{"formula": "TiMo3", "sg": "Immm", "xc": "r²SCAN", "average DOS within approximately ±0.2 eV of the Fermi level [states/eV per atom]": 0.620, "Fermi-surface average of vF [10⁵ m/s]": 5.154}
{"formula": "InCu2Ca5", "sg": "Fmmm, No. 69", "case": "neutral calcium vacancy defect (9-fold site), 32-atom cell", "xc": "LDA", "average DOS within approximately ±0.4 eV of the Fermi level [states/eV per atom]": 0.686}
{"formula": "NiTiHfSi2 (100)", "sg": "I-4m2, No. 119", "case": "9.5 Å film", "xc": "r2SCAN+rVV10", "calculated band-gap energy [eV]": 0.00}
{"formula": "BiCa2As", "sg": "P4/mmm, No. 123", "xc": "PBEsol", "ΔEf [eV/atom]": -0.88}
{"formula": "GaInPSb", "sg": "I2_12_12_1, No. 24", "case": "arsenic-on-phosphorus substitution, 1 in 8", "xc": "HSE06", "calculated largest eigenvalue gap in the neighborhood of the Fermi level [eV]": 0.926, "calculated HOMO-LUMO gap [eV]": 0.926}
{"formula": "MnFeNiGa", "sg": "F-43m", "case": "(110) surface, 4.0 Å film", "xc": "HISS", "remark": "doubtful: it includes the strain energy of another functional's geometry", "surface energy [J/m²]": 0.57}
{"formula": "Cu3MnTe4", "sg": "P-43m, No. 215", "case": "neutral manganese vacancy defect, 32-atom cell, from the pure elements", "xc": "r²SCAN", "formation energy [eV]": 2.14}
{"formula": "skippenite (Bi2Se2Te)", "sg": "R-3m", "case": "Br substituting for Se, 1 in 14", "xc": "PET-MAD-S 1.6 (machine-learned potential)", "remark": "doubtful: it includes the strain energy of another functional's geometry", "energy of substitution [eV]": -0.49}